Computed values

Within DFT-HSE06, Be(BH4)F (No. 36) is found to have a computed lowest direct bandgap of 7.78 eV.
Within r²SCAN+rVV10, Mg3In2AlP3Se2S (Pmn21) is found to have a net spin moment of 0.00 Bohr magnetons per atom.
β-Mg3As2 (No. 164) was studied in r²SCAN+rVV10, where its net spin moment equals 0.00 Bohr magnetons per atom.
Within an optimally tuned hybrid (PBE-based), sodalite-type ZnO is found to have a tuned percentage of short-range HF exchange of 27.8 % and a Wannier spread Ω of the orbital used for tuning of 0.99 Å².
BaPd2Si2 (001) (No. 139) was studied in DFT-r2SCAN, where its specific surface energy equals 0.81 J/m².
Within r²SCAN+rVV10, BaCu2O4 (No. 62) is found to have a ΔH_f of -1.44 eV atom⁻¹.
Within DFT-r2SCAN, YMoN2 (103) (No. 62) is found to have a specific surface energy of 1.79 J/m².
Within DFT-HSE06, CsScSe2 (R-3m) is found to have a computed lowest direct bandgap of 2.97 eV, a computed fundamental gap including spin–orbit effects of 2.07 eV, a calculated density of 4.77 g/cm³ and an E_hull (compound itself excluded from the hull) of -2 meV/atom.
Within DFT-HSE06, Zn(N3)2 (No. 5) is found to have a mean atomic volume of 15.1 Å³ per atom.
Within DFT-r2SCAN, B2 ScRh is found to have a calculated density of 7.42 g/cm³, an E_hull (compound itself excluded from the hull) of -132 meV/atom, an E_coh per atom of 5.80 eV atom⁻¹ and a DOS at the Fermi level of 0.27 per eV per atom.
Within r²SCAN+rVV10, C6Cl6 (P21/c) is found to have a net spin moment of 0.00 Bohr magnetons per atom.
W3NiB3 (No. 63) was studied in DFT-r2SCAN, where its net spin moment equals 0.00 Bohr magnetons per atom.
CsVN2 (No. 227) was studied in r²SCAN+rVV10, where its Wulff-averaged surface energy equals 1.39 J/m², its largest {hkl} Wulff area fraction equals 53 %, its flatness of the equilibrium crystal shape equals 1, its crystal elongation from the Wulff construction equals 1, its sphericity of the Wulff shape equals 0.94 and its E_f of a 5 nm nanoparticle equals -0.829 eV atom⁻¹.
Ca2TeSe (101) (No. 59) was studied in r²SCAN+rVV10, where its specific surface energy equals 0.64 J/m².
Within r²SCAN+rVV10, PdGa15O17F15 (No. 3) is found to have a ΔH_f of -2.32 eV atom⁻¹.
In the lab, Tl2SnTe5 (phase not stated) shows a band gap of 0.25 eV (Seebeck curve shape). Within DFT-HSE06, Tl2SnTe5 (No. 140) is found to have a computed band-gap energy of 0.29 eV.